Calculated properties

Formula & Symmetry & Functional & Result \\
\hline
cubic Sc3InO (scandium indium oxide) & Pm-3m & phonons alone in PBEsol, at 300 K & electron mean free path at 300 K 5.9 nm \\
orthorhombic Ca-Rh-Al compound Ca2Rh2Al & Immm & phonons alone in r²SCAN, at 300 K & electron mean free path at 300 K 11.9 nm; phonon contribution to the electrical resistivity at 300 K 12.61 uOhm cm \\
hexagonal Y3InN2 (yttrium indium nitride) & P6_3/mmc & phonons alone in PBEsol, at 300 K & electron mean free path at 300 K 7.5 nm \\
tetragonal ErNi4P2 (erbium nickel phosphide) & P4_2/mnm & phonons alone in PBEsol, at 300 K & electron mean free path at 300 K 4.5 nm \\